Q: What does r²SCAN+rVV10 give for Au(111) in contact with β-gallia-structured Ga₂O₃(010)?
A: The equilibrium interface separation deq is 2.21 angstrom.

Task: estimate the r²SCAN+rVV10 with HSE06 band edges result for Cu₃Al(001) [Pmmn] deposited on Cu₂HgGeS₄(110) [I-42m] (remark: this method failed a lab check: a barrier's change between two metals on one substrate).
Answer: barrier height ΦBn 0.57 eV and barrier height ΦBp 0.52 eV

Q: What does r²SCAN+rVV10 give for SiC₂N₄(110) [Pn-3m]/ZnSnP₂(110) [I-42d]?
A: The work of separation is 0.39 J m⁻², the minimum interfacial distance is 1.71 angstrom and the potential step due to the interface dipole is 0.84 eV.

Task: estimate the r²SCAN+rVV10 result for ZrO₂(101) [P4₂/nmc]/Al(111) [Fm-3m] (remark: it rests on a soft mode; an idealized interface; this method failed its lab check).
Answer: relaxed-ion inverse interface capacitance -0.4 m²/F and EOT increase with ions allowed to relax -0.1 angstrom